DFT results

formula  symmetry  system  method  result  experimental value
Cs3Bi2Br9  P-3m1  -  r²SCAN+rVV10  volumetric mass density 4.82 g/cm3; energy above the convex hull of competing phases -19 meV/atom; cohesive energy 2.91 eV per atom  density = 4.65 g/cm³
Y3Ni7B2  P6_3/mmc  -  DFT (r2SCAN)  volumetric mass density 7.38 g/cm3; energy above the convex hull of competing phases -13 meV/atom; cohesive energy 5.25 eV per atom; DOS at E_F 0.49 per eV per atom  -
Tc5Co2  R-3m  -  DFT (r2SCAN)  volumetric mass density 10.56 g/cm3; energy above the convex hull of competing phases 165 meV/atom; cohesive energy 5.66 eV per atom; DOS at E_F 0.98 per eV per atom  -
Ti4CrBi2  I4/mcm  nonmagnetic calculation  DFT (r2SCAN)  volumetric mass density 7.82 g/cm3; cohesive energy 4.05 eV per atom; DOS at E_F 0.311 per eV per atom  -